formula & space group & system & method & remark & calculated band gap [eV] \\
\hline
ZnHg$_{2}$PbTe$_{4}$ & #156 & - & r2SCAN0 & doubtful: the step to a band edge, which was taken from another method's bands, may not hold here & 1.52 \\
ordered Mg$_{0.25}$Cd$_{0.5}$Hg$_{0.25}$S & #6 & +1.2% uniaxial strain along [001] & rSCAN & - & 1.46 \\
RbAsH & #2 & - & SOGGA11-X & - & 2.39 \\
Ti$_{2}$Lu$_{2}$O$_{7}$ & #12 & +3% uniaxial strain along [001], other dimensions held & HSE06 & - & 5.48 \\